Simulation summary

| Formula | Space group | Method | Shear modulus μ [GPa] | Modulus of elasticity in tension [GPa] |
|---|---|---|---|---|
| InSn$_{2}$Sb | I$\bar{4}$2d | r2SCAN+rVV10 | 21 | 55 |
| Ge$_{4}$SeS$_{3}$ | P$\bar{1}$ | r²SCAN | 18 | 42 |
| NaCuTe$_{2}$ | P2$_{1}$/c | r2SCAN+rVV10 | 16 | 42 |
| Tl$_{3}$Cu$_{2}$Br$_{6}$ | I4/mmm | r²SCAN | 9 | 24 |